HSE06 gives a complex of Mn at an interstitial site and Au at a substitutional site in diamond cubic silicon (charge -1, spin 5/2, about C3v symmetry, nucleus: Si with 3 Si at 2.32 Å and 1 Au at 2.33 Å, 4.84 Å from the atom with the most spin) (remark: sensitive to the k-mesh; the isotropic part lacks core polarization) a principal ²⁹Si hyperfine value (smallest in size) of 4.04 MHz, a principal ²⁹Si hyperfine value (middle in size) of 4.04 MHz and a principal ²⁹Si hyperfine value (largest in size) of 4.42 MHz.
HSE06 gives a complex of Sc on the Si site and B on the Si site in 4H-silicon carbide (4H polytype, charge -1, spin 1/2, on the hexagonal site of Si and the quasi-cubic site of Si, about Cs symmetry, nucleus: Si with 4 C at 1.87 to 1.90 Å, 1.88 Å from the atom with the most spin, mean of 2 alike) (remark: the isotropic part lacks core polarization) a principal ²⁹Si hyperfine value (smallest in size) of 29.6 MHz, a principal ²⁹Si hyperfine value (middle in size) of 30.1 MHz and a principal ²⁹Si hyperfine value (largest in size) of 30.9 MHz.
HSE06 gives a complex of the Hf vacancy and antisite Si on the Hf sublattice in zircon-type hafnium orthosilicate (charge 0, spin 1, about C1 symmetry, nucleus: Si with 4 O at 1.59 to 1.67 Å, part of the defect, 3.97 Å from the atom with the most spin) (remark: the isotropic part lacks core polarization) a principal ²⁹Si hyperfine value (smallest in size) of 0.18 MHz, a principal ²⁹Si hyperfine value (middle in size) of 0.33 MHz and a principal ²⁹Si hyperfine value (largest in size) of -0.36 MHz.